Task: estimate the r²SCAN+rVV10 result for tetragonal HfO₂ in P42/nmc with Y at 12.5% and Ti at 6.25% of the cation sites and O vacancies at 3.12% of the O sites for charge neutrality (0 GPa, Hf₂₆Y₄Ti₂O₆₂ quasirandom supercell, single configuration) (remark: the tetragonal cell is distorted, and is tetragonal only on average).
Answer: density (ρ) 9.518 g cm⁻³ and effective polar-mode frequency 253 cm^-1

Task: estimate the DD-r²SCAN result for Si on N's site in wurtzite GaN (space group P63mc) (net spin 1 μB at charge 0 and 0 μB at charge -1) (remark: such values missed their lab check).
Answer: lattice relaxation energy in charge state 0, starting from the relaxed structure of charge state -1 0.52 eV, S (q = 0, from the q = -1 geometry) 12, effective phonon energy ħΩ in charge state 0, along the 0/-1 configuration coordinate 38 meV, lattice relaxation energy in charge state -1, starting from the relaxed structure of charge state 0 0.57 eV, S (q = -1, from the q = 0 geometry) 12 and effective phonon energy ħΩ in charge state -1, along the 0/-1 configuration coordinate 41 meV